Within DFT-r2SCAN, monoclinic Sc₆AsN₂S₃ (No. 12) is found to have a N_3d(E_F) of Sc in states/(eV·Sc atom) of 0.48, a N_4s(E_F) of As in states/(eV·As atom) of 0.005, a N_4p(E_F) of As in states/(eV·As atom) of 0.079, a N_2p(E_F) of N in states/(eV·N atom) of 0.031 and a N_3p(E_F) of S in states/(eV·S atom) of 0.051.
Within DFT-r2SCAN, triclinic EuZn(OH)₄·H₂O (No. 2) is found to have a shortest O–H bond length of 0.96 angstrom, a shortest Zn–O bond length of 1.94 angstrom and a shortest Eu–O bond length of 2.51 angstrom.
Within DFT-HSE06, triclinic C₁₃H₁₃AgN₄O₃S (No. 2) is found to have a calculated electronic band gap of 3.0 eV.
Within r²SCAN+rVV10, tetragonal S₄N₂ (No. 102) is found to have an electron effective mass m_n* (density of states) of 1.7 m₀, a 300 K effective density of conduction-band states N_C of 5.4e+19 cm⁻³, an energy separation to the next conduction band of 0.31 eV, an effective hole mass of 11 m₀, a hole density-of-states effective mass of 13 m₀ and a VB effective density of states at room temperature of 1.2e+21 cm⁻³.
monoclinic PbTlO₂Br (No. 11) was studied in r²SCAN+rVV10, where its occupation n_6p per Pb atom equals 1.1, its centre of gravity of the occupied Pb 6p states with respect to the top of the valence band equals -2.46 eV, its occupation n_4p per Br atom equals 5.3, its centre of gravity of the occupied Br 4p states with respect to the top of the valence band equals -2.14 eV, its occupation n_2p per O atom equals 4.9 and its centre of gravity of the occupied O 2p states with respect to the top of the valence band equals -2.43 eV.
Within DFT-r2SCAN, cubic IrRhYLa (No. 216) is found to have an ω_p of 3.69 eV, a Fermi-surface rms average of v_F of 4.62 ×10⁵ m/s and an electrical resistivity times electron MFP of 19.3 ×10⁻¹⁶ Ω m².
tetragonal RhSrSi (No. 129) was studied in r²SCAN+rVV10, where its calculated electronic band gap equals 0.0 eV.
Ba2YPd4Sn3 (P-4m2) was studied in DFT-r2SCAN, where its reflectance at 450 nm equals 41 %, its reflectance at 550 nm equals 46 %, its reflectance at 633 nm equals 50 % and its reflectance at 650 nm equals 53 %.